Calculated properties

| Formula | Symmetry | Functional | Enthalpy of formation [eV per atom] | experiment |
|---|---|---|---|---|
| TlF | Pbcm | PBE0 | -1.77 | formation enthalpy = -325.5 kJ/mol (rhomb, 298 K) |
| ordered K0.5Li0.5TlO2 | I-42m | r²SCAN | -1.08 | - |